| crystal | space group | system | functional | remark | magnetization M [μB/atom] |
|---|---|---|---|---|---|
| Ti6Al2C | Fm-3m, no. 225 | - | r2SCAN | - | 0.2 |
| TiFePt2 | - | thin (100)-oriented layer, ~8 Å thick ({110} of the parent tetragonal lattice), outermost Fe replaced by Ni | LDA | doubtful | 0.2 |
| TiFeIrGa | F-43m, no. 216 | (110) facet, film 8.4 angstroms in thickness | r2SCAN | doubtful | 0.3 |
| Ti3VO8 | C222 | - | HSE06 | - | 0.1 |
| GdCoSi3 | I4mm, no. 107 | (100) facet, film 8.1 angstroms in thickness | PBEsol | - | 1.4 |
| TmFe4Si2 | P4_2/mnm, no. 136 | - | HSE06 | - | 1.7 |
| HfMoSn2Se8 | C2/m, no. 12 | two-dimensional (2D) nanosheet, 2-layer slab | rVV10 | not the ground state; doubtful: the cells may differ in a second way, such as a distortion that only some of them made, so their differences needn't come from the stated change | 0.0 |
| TiVO3 | P2_1/m, no. 11 | (100) facet, film 9.1 angstroms in thickness | PBEsol | - | 0.1 |